Sn on Zn's site near the interface of amorphous Al2O3 on amorphous InGaZn4O7, 0.3 Å into the amorphous InGaZn4O7 from interface 1 by HSE06 (remark: one site in one model; one charge is only metastable; the glass itself may hold the carrier; this method missed its lab check) => transition level above valence band of amorphous InGaZn4O7 (+2/+1) 2.83 eV, transition level above valence band of amorphous InGaZn4O7 (+2/0) 2.55 eV
V_O + 2 H near the a-HfO2/a-InGaZn4O7 interface, 0.2 Å into the amorphous HfO2 from interface 1 by HSE06 (remark: one site in one model; a metastable level; this method missed its lab check) => transition level above valence band of amorphous InGaZn4O7 (+1/0) 1.27 eV